Relaxed structures from a DFT study of Ni on Si's site near the interface of pseudomorphic Si0.75Ge0.25 on Si(001)

They can include metastable forms and reference structures, such as a clean host or a free molecule. Learned potentials proposed many of the starting structures, and made any amorphous part.

A periodic cell (Ge60NiSi419, charge -1, net moment 1 μB), relaxed in HSE06:
480
Lattice="12.174 12.174 0 -12.174 12.174 0 0 0 32.9198" pbc="T T T"
Si -0.61 1.855 0.691
Ge -1.83 5.473 0.714
Si 1.831 6.682 0.707
Si -6.704 7.925 0.705
Si 5.471 7.925 0.705
Ge -3.053 9.133 0.712
Ge 9.122 9.134 0.713
Ge 0.632 10.305 0.688
Si -7.904 11.564 0.713
Si 4.274 11.563 0.711
Si -4.258 12.772 0.684
Si 7.916 12.772 0.685
Si -0.608 14.028 0.69
Si -9.136 15.204 0.71
Si 3.04 15.204 0.709
Si -5.493 16.461 0.688
Si 6.68 16.461 0.688
Ge -1.828 17.648 0.714
Si 1.831 18.856 0.707
Ge 0.631 22.481 0.689
Ge 0.015 0.025 2.086
Si -1.204 3.631 2.107
Si 2.407 4.848 2.06
Si -6.066 6.109 2.054
Si 6.109 6.109 2.053
Si -2.422 7.308 2.121
Si 1.233 8.476 2.108
Si -7.317 9.737 2.085
Si 4.859 9.737 2.086
Si -3.702 10.978 2.085
Si 8.473 10.979 2.087
Ge 0.017 12.198 2.085
Si -8.513 13.388 2.079
Si 3.666 13.386 2.076
Ge -4.861 14.616 2.082
Ge 7.313 14.617 2.082
Si -1.2 15.805 2.105
Si 2.409 17.022 2.059
Si -2.418 19.484 2.121
Si 1.234 20.65 2.107
Ge 4.252 5.494 3.438
Si -4.261 6.707 3.439
Ge 4.252 17.668 3.44
Si -4.259 18.884 3.436
Si -3.007 3.027 3.481
Si 0.605 4.273 3.461
Si -0.59 7.89 3.477
Si -9.132 9.132 3.466
Si 3.043 9.133 3.466
Si -5.503 10.35 3.459
Si 6.672 10.352 3.461
Ge -1.865 11.565 3.495
Ge 10.308 11.569 3.499
Si -10.307 12.782 3.467
Si 1.874 12.779 3.462
Si -6.702 13.967 3.461
Si 5.473 13.968 3.462
Si -3.005 15.201 3.477
Si 0.609 16.447 3.46
Si -0.587 20.068 3.478
Si 3.614 7.318 4.841
Si -4.878 8.514 4.789
Si 7.3 8.516 4.789
Si -1.197 9.706 4.829
Si -9.705 10.971 4.822
Si 2.473 10.972 4.824
Si -6.082 12.172 4.837
Si 6.093 12.175 4.841
Si 3.614 19.491 4.843
Si -1.193 21.884 4.831
Ge 1.211 2.432 4.872
Ge -3.638 4.876 4.859
Si 0.007 6.074 4.858
Si -2.447 13.414 4.893
Si 9.722 13.416 4.901
Ge 1.224 14.603 4.864
Ge -7.302 15.796 4.878
Ge 4.874 15.796 4.881
Ge -3.635 17.051 4.853
Si 0.012 18.251 4.857
Si 1.826 6.678 6.225
Ge -6.691 7.879 6.21
Ge 5.485 7.882 6.206
Ge -3.037 9.076 6.203
Ge 0.625 10.364 6.223
Si -7.911 11.61 6.197
Si 4.267 11.615 6.202
Si -4.282 12.809 6.219
Si 7.889 12.81 6.231
Si 1.827 18.856 6.231
Ge -3.032 21.254 6.203
Ge 0.625 22.546 6.231
Si -0.638 1.823 6.279
Si 3.032 3.045 6.287
Si -1.786 5.461 6.258
Si -0.623 13.988 6.262
Si 3.036 15.22 6.292
Si -5.46 16.422 6.262
Si 6.712 16.419 6.273
Si -1.781 17.635 6.252
Si -1.212 3.648 7.647
Si 2.433 4.874 7.624
Si -2.449 7.245 7.621
Si 1.213 8.494 7.583
Ge -7.289 9.784 7.603
Ge 4.887 9.786 7.601
Ge -3.629 10.973 7.617
Ge 8.544 10.971 7.625
Si 0.007 12.196 7.648
Si -8.516 13.39 7.615
Si 3.661 13.394 7.627
Si -4.862 14.606 7.614
Si 7.306 14.605 7.633
Si -1.19 15.813 7.622
Si 2.436 17.05 7.63
Si -6.089 18.221 7.623
Si 6.085 18.22 7.633
Si -2.444 19.42 7.616
Si 1.214 20.673 7.589
Si 0.007 0.033 7.658
Si 0.619 4.265 9.006
Si 4.267 5.438 8.986
Si -4.264 6.643 8.982
Ge -0.616 7.913 9.004
Ge 3.012 9.138 9
Si 6.715 10.341 9.014
Si -5.459 10.354 9.007
Si -1.79 11.568 9.031
Si 10.382 11.576 9.037
Si -10.333 12.818 9.005
Si 1.841 12.796 8.998
Si -6.694 14.018 8.966
Si 5.48 14.015 8.995
Si -3.016 15.182 8.965
Si 9.13 15.199 9.006
Si 0.622 16.436 9.005
Si 4.267 17.614 8.999
Si -4.261 18.817 8.967
Ge -0.615 20.088 9.009
Ge 3.009 21.324 9.012
Si -3.638 16.996 10.3
Si 1.282 2.476 10.381
Si -3.683 4.839 10.364
Si 0.029 6.075 10.384
Ge 3.658 7.263 10.406
Ge -4.854 8.5 10.382
Ge 7.303 8.478 10.392
Si -1.214 9.757 10.42
Si -9.794 10.998 10.386
Si 2.38 10.976 10.382
Ge -6.054 12.201 10.38
Ge 6.117 12.183 10.397
Si -2.436 13.38 10.369
Si 9.743 13.389 10.384
Si 1.26 14.621 10.363
Si -7.298 15.802 10.364
Si 4.871 15.811 10.392
Si 0.033 18.247 10.39
Ge 3.664 19.443 10.416
Si -1.222 21.932 10.423
Ge -1.845 5.506 11.742
Si -5.42 16.378 11.661
Ge -1.852 17.679 11.733
Ge -0.565 1.811 11.757
Si 3.064 3.127 11.79
Si 1.811 6.661 11.793
Si 5.501 7.783 11.82
Si -6.673 7.88 11.805
Si 9.13 9.148 11.785
Si -3.032 9.156 11.787
Si 0.614 10.331 11.782
Ge 4.226 11.528 11.79
Ge -7.953 11.609 11.778
Si -4.216 12.795 11.792
Si 7.958 12.796 11.799
Ge -0.578 13.966 11.751
Si 3.051 15.212 11.768
Si 6.692 16.429 11.761
Si 1.814 18.842 11.8
Si 0.608 22.519 11.778
Si -2.474 7.335 13.148
Si 1.248 8.509 13.13
Si -4.852 14.624 13.117
Si 7.341 14.63 13.134
Si -6.126 18.045 13.096
Si -2.513 19.491 13.148
Si 1.232 20.695 13.129
Ge -1.159 3.684 13.199
Si 2.627 4.985 13.208
Ge 4.869 9.633 13.207
Ge -7.299 9.728 13.187
Si -3.643 10.967 13.156
Si 8.523 10.958 13.163
Si 0.016 12.126 13.168
Si 3.62 13.39 13.154
Si -8.553 13.465 13.155
Ge -1.219 15.83 13.179
Si 2.451 17.028 13.153
Si 6.096 18.238 13.164
Si 0.017 24.314 13.173
Si -3.054 3.09 14.539
Si 0.754 4.316 14.504
Ni 4.351 5.661 14.526
Si -4.273 6.715 14.533
Ge -0.616 7.942 14.519
Si -1.82 11.555 14.523
Si 10.352 11.555 14.519
Si 1.838 12.716 14.528
Si -10.337 12.773 14.52
Ge 5.487 13.996 14.53
Si -3.089 15.25 14.537
Si 0.651 16.421 14.526
Si 4.263 17.651 14.531
Si -4.343 18.82 14.492
Ge -0.639 20.109 14.506
Si 3.021 8.996 14.6
Si 6.721 10.329 14.555
Si -5.452 10.395 14.557
Ge -6.719 14.131 14.55
Si 3.012 21.287 14.556
Ge 1.257 2.459 15.915
Si -3.669 4.895 15.911
Ge 0.018 6.07 15.944
Si -4.868 8.546 15.902
Si 7.266 8.471 15.892
Si -1.231 9.771 15.928
Si 2.439 10.892 15.901
Si -9.749 10.957 15.898
Si 6.083 12.134 15.923
Si -6.108 12.216 15.909
Ge -2.462 13.398 15.909
Ge 9.725 13.402 15.911
Ge 1.232 14.573 15.92
Si 4.87 15.85 15.922
Si -7.308 16.095 15.866
Si -3.671 17.064 15.91
Ge 0.019 18.242 15.929
Si 3.656 19.473 15.906
Si -1.246 21.937 15.924
Si 3.556 7.136 15.998
Si -0.601 1.847 17.303
Si 3.121 3.127 17.267
Si -1.858 5.467 17.296
Si -6.694 7.931 17.263
Si 5.425 7.881 17.261
Si -3.05 9.137 17.281
Si 9.095 9.108 17.259
Si 0.601 10.36 17.284
Si 4.248 11.539 17.272
Si -7.927 11.583 17.264
Si -4.306 12.78 17.304
Si 7.878 12.766 17.299
Si -0.624 14.004 17.316
Si 3.074 15.222 17.301
Si 6.691 16.45 17.278
Si -5.482 16.458 17.289
Si -1.855 17.641 17.289
Si 1.863 18.879 17.306
Si 0.597 22.536 17.269
Si 1.783 6.729 17.408
Si -0.001 0.009 18.643
Si -6.093 6.103 18.637
Si -2.444 7.31 18.645
Si 4.859 9.719 18.637
Si -7.312 9.755 18.629
Si 8.505 10.936 18.64
Si -3.668 10.957 18.649
Si -8.511 13.431 18.617
Si 3.658 13.377 18.64
Si -4.88 14.624 18.648
Si 7.292 14.612 18.64
Si -2.442 19.479 18.64
Si 1.219 20.712 18.638
Si -1.232 3.656 18.662
Si 2.425 4.872 18.687
Si 6.088 6.101 18.655
Si 1.176 8.565 18.702
Si -0.007 12.177 18.655
Si -1.232 15.832 18.659
Si 2.442 17.043 18.658
Si 0.595 4.261 20.027
Si 4.263 5.487 20.021
Si -4.27 6.704 20.005
Si -0.642 7.929 20.036
Si -9.132 9.146 20
Si 3.037 9.143 20.02
Si -5.491 10.35 20.007
Si 6.681 10.34 20.005
Si -1.839 11.567 20.009
Si 10.339 11.56 19.993
Si -10.34 12.805 19.987
Si 1.825 12.787 20.006
Si -6.699 14.008 20.008
Si 5.474 13.998 20.008
Si -3.055 15.219 20.015
Si 9.116 15.213 20.01
Si 0.604 16.441 20.007
Si 4.265 17.66 20.01
Si -4.264 18.881 20.013
Si -0.611 20.091 19.994
Si 1.208 2.433 21.373
Si -3.662 4.873 21.364
Si -0.01 6.095 21.377
Si 3.647 7.312 21.376
Si -4.881 8.527 21.37
Si 7.3 8.527 21.375
Si -1.244 9.751 21.389
Si -9.738 10.976 21.355
Si 2.433 10.967 21.376
Si -6.091 12.18 21.366
Si 6.084 12.172 21.366
Si -2.442 13.394 21.371
Si 9.729 13.383 21.363
Si 1.214 14.613 21.365
Si -7.308 15.831 21.374
Si 4.867 15.828 21.366
Si -3.659 17.05 21.369
Si -0.004 18.269 21.363
Si 3.647 19.49 21.363
Si -1.22 21.915 21.359
Si -0.619 1.821 22.727
Si 3.036 3.048 22.729
Si -1.837 5.481 22.73
Si 1.819 6.703 22.733
Si -6.704 7.917 22.729
Si 5.474 7.919 22.734
Si -3.064 9.138 22.743
Si 9.13 9.136 22.728
Si 0.6 10.354 22.73
Si -7.917 11.573 22.726
Si 4.259 11.574 22.733
Si -4.267 12.784 22.731
Si 7.908 12.779 22.728
Si -0.612 14.002 22.727
Si 3.039 15.224 22.725
Si -5.482 16.438 22.733
Si 6.691 16.436 22.729
Si -1.829 17.656 22.725
Si 1.822 18.878 22.724
Si 0.608 22.531 22.716
Si -1.225 3.651 24.086
Si 2.428 4.873 24.089
Si 6.083 6.09 24.091
Si -2.444 7.306 24.091
Si 1.21 8.528 24.091
Si -7.31 9.746 24.087
Si 4.867 9.745 24.091
Si -3.664 10.964 24.1
Si 8.52 10.958 24.092
Si -0.005 12.179 24.091
Si 12.168 12.174 24.088
Si -8.527 13.397 24.088
Si 3.649 13.4 24.089
Si -4.873 14.611 24.09
Si 7.302 14.608 24.086
Si -1.22 15.83 24.086
Si 2.43 17.05 24.084
Si 6.081 18.263 24.087
Si -2.437 19.481 24.086
Si 1.214 20.705 24.081
Si 0.602 4.264 25.447
Si 4.256 5.48 25.448
Si -0.616 7.916 25.45
Si -9.136 9.137 25.445
Si 3.039 9.137 25.448
Si -10.353 12.787 25.447
Si 1.823 12.789 25.449
Si -6.7 14.002 25.448
Si 5.476 14.003 25.448
Si -3.045 15.218 25.448
Si 9.126 15.216 25.449
Si 0.606 16.44 25.447
Si 4.256 17.655 25.446
Si -4.262 18.87 25.448
Si -0.611 20.092 25.445
Si -4.267 6.695 25.45
Si 6.693 10.349 25.451
Si -5.489 10.352 25.455
Si -1.831 11.57 25.453
Si 10.345 11.567 25.453
Si 1.214 2.439 26.809
Si -3.659 4.867 26.809
Si -0.006 6.089 26.809
Si 3.648 7.308 26.804
Si -4.873 8.523 26.808
Si 7.304 8.522 26.808
Si -1.221 9.742 26.811
Si -9.743 10.962 26.806
Si 2.433 10.963 26.808
Si -6.096 12.178 26.812
Si 6.083 12.176 26.808
Si -2.437 13.396 26.814
Si 9.737 13.394 26.813
Si 1.216 14.615 26.809
Si -7.308 15.828 26.806
Si 4.867 15.828 26.806
Si -3.656 17.042 26.808
Si -0.003 18.265 26.807
Si 3.648 19.483 26.802
Si -1.219 21.914 26.81
Si -0.609 1.831 28.172
Si 3.042 3.047 28.168
Si -1.832 5.475 28.168
Si 1.824 6.699 28.166
Si -6.699 7.911 28.163
Si 5.477 7.91 28.162
Si -3.047 9.134 28.17
Si 9.129 9.132 28.17
Si 0.609 10.351 28.167
Si -7.92 11.569 28.172
Si 4.258 11.568 28.17
Si -4.268 12.784 28.17
Si 7.908 12.783 28.169
Si -0.608 14.006 28.172
Si 3.044 15.221 28.168
Si -5.483 16.433 28.169
Si 6.689 16.433 28.17
Si -1.83 17.65 28.167
Si 1.825 18.874 28.166
Si 0.609 22.524 28.167
Si 0.004 0.003 29.527
Si -1.22 3.655 29.537
Si 2.435 4.875 29.526
Si 6.077 6.085 29.526
Si -2.443 7.302 29.523
Si 1.22 8.526 29.527
Si -7.304 9.736 29.521
Si 4.872 9.736 29.52
Si -3.655 10.961 29.531
Si 8.52 10.96 29.53
Si 0.004 12.177 29.527
Si -8.525 13.398 29.533
Si 3.652 13.396 29.532
Si -4.877 14.607 29.532
Si 7.297 14.606 29.532
Si -1.218 15.829 29.536
Si 2.436 17.049 29.525
Si 6.077 18.259 29.526
Si -2.441 19.475 29.524
Si 1.221 20.7 29.527
Si 0.615 4.266 30.89
Si 4.255 5.48 30.896
Si -4.273 6.696 30.881
Si -0.611 7.907 30.875
Si -9.121 9.125 30.887
Si 3.054 9.124 30.886
Si -5.485 10.35 30.886
Si 6.691 10.348 30.885
Si -1.823 11.574 30.884
Si 10.351 11.574 30.884
Si -10.347 12.784 30.893
Si 1.829 12.783 30.892
Si -6.701 14.002 30.901
Si 5.474 14.001 30.901
Si -3.05 15.214 30.891
Si 9.123 15.213 30.891
Si 0.617 16.439 30.889
Si 4.255 17.654 30.897
Si -4.272 18.87 30.881
Si -0.61 20.081 30.875
Si -3.68 4.867 32.235
Si 0.02 6.098 32.244
Si -4.9 8.515 32.239
Si 7.275 8.514 32.239
Si -1.22 9.735 32.217
Si -9.699 10.961 32.237
Si 2.477 10.96 32.237
Si -3.679 17.04 32.236
Si 0.021 18.271 32.243
Si -1.22 21.909 32.217
Si 1.22 2.439 32.253
Si 3.65 7.304 32.265
Si -6.088 12.171 32.256
Si 6.088 12.17 32.255
Si -2.43 13.392 32.257
Si 9.743 13.393 32.257
Si 1.222 14.611 32.252
Si -7.318 15.828 32.263
Si 4.857 15.828 32.262
Si 3.65 19.478 32.265

A periodic cell (Ge60NiSi419, charge -2, net moment 2 μB), relaxed in HSE06:
480
Lattice="12.174 12.174 0 -12.174 12.174 0 0 0 32.9198" pbc="T T T"
Si -0.609 1.855 0.691
Ge -1.829 5.475 0.714
Si 1.831 6.682 0.708
Si -6.704 7.925 0.705
Si 5.471 7.925 0.706
Ge -3.052 9.134 0.713
Ge 9.122 9.135 0.714
Ge 0.632 10.306 0.69
Si -7.903 11.565 0.715
Si 4.274 11.563 0.712
Si -4.258 12.772 0.686
Si 7.916 12.773 0.685
Si -0.608 14.027 0.691
Si -9.135 15.205 0.711
Si 3.04 15.204 0.709
Si -5.493 16.462 0.689
Si 6.681 16.461 0.688
Ge -1.829 17.647 0.714
Si 1.832 18.856 0.707
Ge 0.631 22.481 0.69
Ge 0.016 0.026 2.088
Si -1.201 3.633 2.106
Si 2.409 4.849 2.062
Si -6.065 6.109 2.054
Si 6.109 6.109 2.055
Si -2.42 7.309 2.123
Si 1.234 8.476 2.11
Si -7.315 9.737 2.087
Si 4.859 9.738 2.088
Si -3.701 10.978 2.087
Si 8.473 10.98 2.088
Ge 0.016 12.198 2.087
Si -8.512 13.388 2.081
Si 3.666 13.387 2.077
Ge -4.861 14.617 2.083
Ge 7.314 14.618 2.083
Si -1.201 15.805 2.106
Si 2.41 17.022 2.059
Si -2.42 19.483 2.121
Si 1.234 20.65 2.107
Ge 4.252 5.495 3.442
Si -4.26 6.708 3.44
Ge 4.252 17.668 3.441
Si -4.259 18.884 3.439
Si -3.005 3.031 3.478
Si 0.606 4.274 3.463
Si -0.588 7.891 3.48
Si -9.131 9.134 3.467
Si 3.044 9.133 3.469
Si -5.502 10.351 3.462
Si 6.673 10.352 3.463
Ge -1.865 11.565 3.499
Ge 10.308 11.57 3.5
Si -10.306 12.784 3.47
Si 1.874 12.779 3.464
Si -6.702 13.968 3.464
Si 5.473 13.967 3.463
Si -3.005 15.201 3.479
Si 0.609 16.447 3.46
Si -0.588 20.066 3.477
Si 3.615 7.318 4.846
Si -4.875 8.515 4.792
Si 7.298 8.515 4.792
Si -1.195 9.705 4.833
Si -9.703 10.972 4.825
Si 2.472 10.972 4.827
Si -6.081 12.174 4.84
Si 6.092 12.175 4.843
Si 3.615 19.492 4.844
Si -1.195 21.882 4.829
Ge 1.214 2.434 4.875
Ge -3.635 4.878 4.86
Si 0.01 6.075 4.862
Si -2.448 13.415 4.897
Si 9.725 13.422 4.898
Ge 1.222 14.603 4.866
Ge -7.301 15.797 4.883
Ge 4.875 15.797 4.882
Ge -3.636 17.051 4.857
Si 0.011 18.25 4.857
Si 1.828 6.677 6.232
Ge -6.69 7.882 6.211
Ge 5.485 7.881 6.212
Ge -3.034 9.075 6.209
Ge 0.627 10.362 6.229
Si -7.909 11.614 6.202
Si 4.266 11.612 6.206
Si -4.283 12.812 6.226
Si 7.892 12.818 6.224
Si 1.827 18.854 6.229
Ge -3.033 21.253 6.205
Ge 0.624 22.542 6.228
Si -0.637 1.826 6.28
Si 3.034 3.048 6.294
Si -1.784 5.461 6.261
Si -0.625 13.99 6.266
Si 3.036 15.219 6.292
Si -5.461 16.425 6.27
Si 6.713 16.422 6.272
Si -1.782 17.636 6.254
Si 2.436 4.876 7.635
Si -2.443 7.244 7.628
Si 1.217 8.493 7.592
Ge -7.288 9.786 7.605
Ge 4.884 9.784 7.609
Ge -3.628 10.974 7.62
Ge 8.548 10.981 7.615
Si -8.512 13.394 7.623
Si 3.661 13.394 7.628
Si -4.864 14.608 7.622
Si 7.307 14.609 7.631
Si -1.194 15.814 7.627
Si 2.435 17.049 7.629
Si -6.091 18.221 7.634
Si 6.087 18.222 7.632
Si -2.447 19.419 7.62
Si 1.213 20.67 7.588
Si 0.007 0.029 7.652
Si -1.207 3.65 7.652
Si 0.007 12.197 7.65
Si 0.621 4.265 9.016
Si 4.267 5.439 9.003
Si -4.263 6.643 8.983
Ge -0.609 7.905 9.017
Ge 3.014 9.126 9.018
Si -5.458 10.356 9.011
Si 6.723 10.355 9.002
Si -1.789 11.569 9.035
Si 10.383 11.577 9.033
Si -10.335 12.81 8.998
Si 1.84 12.796 9.001
Si -6.695 14.029 8.982
Si 5.48 14.019 8.993
Si -3.021 15.19 8.975
Si 9.131 15.201 9.006
Si 0.621 16.437 9.006
Si 4.268 17.614 8.996
Si -4.262 18.82 8.976
Ge -0.616 20.088 9.009
Ge 3.008 21.319 9.009
Si -3.658 16.996 10.319
Si 1.279 2.46 10.376
Si -3.679 4.841 10.365
Si 0.052 6.075 10.407
Ge 3.664 7.256 10.437
Ge -4.851 8.5 10.384
Ge 7.309 8.502 10.379
Si -1.21 9.756 10.423
Si -9.792 10.992 10.382
Si 2.38 10.976 10.384
Ge -6.053 12.203 10.384
Ge 6.116 12.188 10.393
Si -2.439 13.382 10.372
Si 9.741 13.387 10.382
Si 1.257 14.622 10.365
Si -7.302 15.809 10.391
Si 4.87 15.814 10.39
Si 0.03 18.246 10.391
Ge 3.665 19.44 10.415
Si -1.219 21.936 10.421
Ge -1.84 5.502 11.745
Si -5.441 16.417 11.705
Ge -1.857 17.684 11.735
Ge -0.57 1.806 11.755
Si 3.044 3.103 11.792
Si 1.834 6.622 11.839
Si 5.53 7.811 11.814
Si -6.67 7.874 11.804
Si -3.028 9.156 11.79
Si 9.136 9.153 11.781
Si 0.619 10.324 11.788
Ge 4.226 11.537 11.789
Ge -7.953 11.595 11.777
Si -4.219 12.805 11.799
Si 7.957 12.797 11.797
Ge -0.581 13.967 11.754
Si 3.049 15.218 11.767
Si 6.692 16.427 11.76
Si 1.813 18.844 11.798
Si 0.612 22.52 11.775
Si -2.467 7.333 13.15
Si 1.263 8.503 13.137
Si -4.868 14.63 13.124
Si 7.329 14.625 13.134
Si -6.108 18.126 13.125
Si 1.246 20.7 13.128
Ge -1.184 3.669 13.203
Ge 4.869 9.647 13.206
Ge -7.289 9.72 13.187
Si -3.641 10.969 13.156
Si 8.524 10.961 13.162
Si 0.015 12.126 13.168
Si -8.552 13.444 13.153
Si 3.612 13.398 13.152
Ge -1.226 15.833 13.181
Si 2.448 17.033 13.154
Si 6.099 18.233 13.164
Si -2.489 19.507 13.152
Si 0.017 24.312 13.172
Si 2.619 4.91 13.253
Si -3.071 3.077 14.54
Si 0.723 4.284 14.497
Ni 4.343 5.64 14.529
Si -4.266 6.703 14.532
Ge -0.607 7.937 14.52
Si -1.82 11.555 14.524
Si 10.351 11.555 14.518
Si 1.826 12.744 14.529
Si -10.338 12.765 14.521
Ge 5.478 13.996 14.53
Si -3.099 15.254 14.538
Si 0.642 16.435 14.525
Si 4.263 17.651 14.53
Si -4.313 18.848 14.483
Ge -0.622 20.124 14.504
Si 3.018 9.05 14.611
Si 6.722 10.336 14.555
Si -5.441 10.372 14.559
Ge -6.719 14.079 14.562
Si 3.022 21.286 14.556
Si -7.366 16.029 15.822
Ge 1.245 2.443 15.922
Si -3.663 4.888 15.912
Ge 0.037 6.061 15.938
Si -4.862 8.529 15.903
Si 7.275 8.483 15.893
Si -1.227 9.768 15.925
Si 2.429 10.931 15.897
Si -9.746 10.952 15.899
Si 6.08 12.138 15.924
Si -6.1 12.182 15.908
Ge -2.467 13.4 15.907
Ge 9.718 13.396 15.914
Ge 1.223 14.594 15.919
Si 4.869 15.852 15.923
Si -3.694 17.07 15.904
Ge 0.008 18.251 15.93
Si 3.655 19.47 15.907
Si -1.242 21.942 15.925
Si 3.6 7.208 15.955
Si -5.532 16.445 17.245
Si -0.608 1.837 17.306
Si -1.845 5.468 17.29
Si -6.693 7.924 17.264
Si 5.427 7.913 17.261
Si -3.047 9.134 17.28
Si 9.099 9.115 17.261
Si 0.604 10.361 17.282
Si 4.244 11.548 17.274
Si -7.924 11.571 17.267
Si -4.309 12.778 17.304
Si 7.874 12.765 17.302
Si -0.628 14.007 17.315
Si 3.072 15.228 17.302
Si -9.055 15.259 17.272
Si 6.693 16.449 17.278
Si -1.871 17.639 17.283
Si 1.858 18.878 17.305
Si 0.599 22.536 17.271
Si 1.83 6.735 17.364
Si -0.004 0.004 18.649
Si -6.092 6.1 18.639
Si 6.077 6.099 18.624
Si -2.439 7.307 18.643
Si -7.313 9.747 18.631
Si 4.869 9.734 18.644
Si 8.505 10.938 18.644
Si -3.667 10.955 18.647
Si -8.521 13.41 18.629
Si 3.658 13.384 18.64
Si -4.891 14.636 18.628
Si 7.293 14.613 18.642
Si -2.447 19.479 18.637
Si 1.216 20.71 18.639
Si -1.229 3.655 18.66
Si 2.434 4.869 18.658
Si 1.186 8.549 18.681
Si -0.009 12.176 18.652
Si -1.238 15.835 18.656
Si 2.44 17.046 18.659
Si 0.606 4.265 20.011
Si 4.262 5.486 20.005
Si -4.267 6.704 20.003
Si -0.632 7.928 20.027
Si -9.134 9.142 20.002
Si 3.038 9.143 20.01
Si -5.49 10.348 20.006
Si 6.682 10.351 20.014
Si -1.839 11.566 20.009
Si 10.337 11.559 19.997
Si -10.344 12.792 19.997
Si 1.824 12.788 20.003
Si -6.7 14.005 20
Si 5.474 14.001 20.009
Si -3.066 15.218 20.006
Si 9.119 15.214 20.009
Si 0.599 16.441 20.005
Si 4.264 17.66 20.012
Si -4.279 18.875 19.996
Si -0.615 20.089 19.992
Si 1.21 2.436 21.366
Si -3.661 4.873 21.364
Si -0.007 6.093 21.368
Si 3.647 7.31 21.364
Si -4.88 8.525 21.369
Si 7.296 8.523 21.366
Si -1.24 9.748 21.383
Si -9.742 10.967 21.363
Si 2.433 10.965 21.37
Si -6.092 12.181 21.362
Si 6.087 12.179 21.373
Si -2.446 13.395 21.365
Si 9.731 13.385 21.364
Si 1.211 14.614 21.363
Si -7.309 15.832 21.363
Si 4.867 15.83 21.368
Si -3.664 17.051 21.36
Si -0.006 18.268 21.363
Si 3.646 19.488 21.365
Si -1.224 21.911 21.361
Si -0.615 1.824 22.724
Si 3.038 3.049 22.723
Si -1.833 5.481 22.725
Si 1.821 6.702 22.726
Si -6.704 7.917 22.729
Si 5.471 7.917 22.727
Si -3.061 9.138 22.739
Si 9.124 9.131 22.724
Si 0.601 10.354 22.727
Si -7.917 11.572 22.724
Si 4.257 11.574 22.73
Si -4.268 12.783 22.728
Si 7.911 12.784 22.733
Si -0.616 14.002 22.723
Si 3.037 15.224 22.724
Si -5.485 16.437 22.726
Si 6.692 16.437 22.729
Si -1.834 17.655 22.72
Si 1.82 18.876 22.724
Si 0.604 22.525 22.72
Si -1.223 3.653 24.084
Si 2.429 4.874 24.084
Si 6.081 6.089 24.086
Si -2.442 7.306 24.088
Si 1.211 8.527 24.086
Si -7.31 9.746 24.086
Si 4.866 9.744 24.086
Si -3.663 10.963 24.097
Si 8.519 10.956 24.089
Si -0.006 12.179 24.088
Si 12.168 12.175 24.085
Si -8.528 13.398 24.084
Si 3.648 13.399 24.087
Si -4.874 14.611 24.085
Si 7.303 14.611 24.089
Si -1.223 15.83 24.083
Si 2.429 17.049 24.084
Si 6.081 18.264 24.087
Si -2.439 19.479 24.084
Si 1.211 20.701 24.085
Si -3.046 3.045 25.45
Si 0.604 4.264 25.445
Si 4.255 5.48 25.444
Si -4.265 6.696 25.449
Si -0.614 7.916 25.447
Si -9.136 9.136 25.444
Si 3.039 9.136 25.445
Si 6.692 10.348 25.448
Si 10.345 11.567 25.45
Si -10.353 12.787 25.444
Si 1.821 12.789 25.447
Si -6.701 14.002 25.445
Si 5.475 14.003 25.447
Si -3.047 15.218 25.446
Si 0.603 16.439 25.445
Si 4.255 17.654 25.446
Si -4.264 18.869 25.445
Si -0.614 20.089 25.446
Si -5.488 10.351 25.453
Si -1.831 11.57 25.451
Si 1.214 2.44 26.807
Si -3.658 4.868 26.809
Si -0.005 6.089 26.808
Si 3.648 7.308 26.802
Si -4.872 8.523 26.807
Si 7.304 8.521 26.806
Si -1.221 9.742 26.809
Si -9.743 10.962 26.805
Si 2.432 10.962 26.805
Si -6.096 12.178 26.81
Si 6.083 12.175 26.807
Si -2.438 13.396 26.812
Si 9.737 13.394 26.811
Si 1.214 14.615 26.808
Si -7.308 15.828 26.804
Si 4.867 15.828 26.806
Si -3.658 17.042 26.807
Si -0.005 18.264 26.808
Si 3.647 19.482 26.802
Si -1.22 21.914 26.809
Si -0.609 1.831 28.171
Si 3.042 3.047 28.167
Si -1.831 5.476 28.168
Si 1.825 6.7 28.164
Si -6.699 7.911 28.162
Si 5.476 7.91 28.161
Si -3.047 9.134 28.169
Si 9.128 9.132 28.169
Si 0.609 10.351 28.166
Si -7.92 11.569 28.171
Si 4.257 11.568 28.169
Si -4.268 12.784 28.168
Si 7.907 12.783 28.168
Si -0.609 14.006 28.172
Si 3.043 15.221 28.167
Si -5.485 16.432 28.168
Si 6.69 16.433 28.169
Si -1.832 17.649 28.167
Si 1.825 18.874 28.165
Si 0.609 22.524 28.166
Si 0.004 0.003 29.526
Si -1.219 3.655 29.536
Si 2.436 4.875 29.525
Si 6.077 6.085 29.525
Si -2.442 7.303 29.524
Si 1.221 8.526 29.526
Si -7.304 9.737 29.52
Si 4.872 9.736 29.519
Si -3.655 10.961 29.53
Si 8.52 10.96 29.529
Si 0.004 12.177 29.526
Si -8.525 13.398 29.532
Si 3.652 13.396 29.531
Si -4.877 14.607 29.532
Si 7.297 14.606 29.531
Si -1.219 15.829 29.537
Si 2.436 17.049 29.525
Si 6.077 18.259 29.526
Si -2.442 19.475 29.523
Si 1.22 20.7 29.527
Si 0.616 4.266 30.89
Si 4.255 5.48 30.896
Si -4.273 6.697 30.881
Si -0.61 7.909 30.875
Si -9.12 9.126 30.887
Si 3.055 9.125 30.886
Si -5.484 10.35 30.886
Si 6.691 10.349 30.885
Si -1.823 11.574 30.884
Si 10.351 11.574 30.883
Si -10.347 12.785 30.893
Si 1.828 12.783 30.892
Si -6.701 14.002 30.901
Si 5.474 14.001 30.9
Si -3.051 15.213 30.891
Si 9.124 15.214 30.891
Si 0.616 16.439 30.889
Si 4.255 17.654 30.896
Si -4.273 18.87 30.881
Si -0.611 20.082 30.875
Si -3.679 4.867 32.235
Si 0.021 6.099 32.243
Si -4.9 8.515 32.24
Si 7.275 8.515 32.24
Si -1.22 9.735 32.218
Si -9.698 10.961 32.238
Si 2.477 10.96 32.237
Si -3.68 17.04 32.236
Si 0.021 18.272 32.243
Si -1.22 21.909 32.217
Si 1.221 2.439 32.253
Si 3.65 7.304 32.265
Si -6.088 12.171 32.257
Si 6.088 12.17 32.255
Si -2.431 13.392 32.258
Si 9.744 13.393 32.257
Si 1.221 14.611 32.252
Si -7.318 15.828 32.263
Si 4.857 15.828 32.262
Si 3.651 19.478 32.265
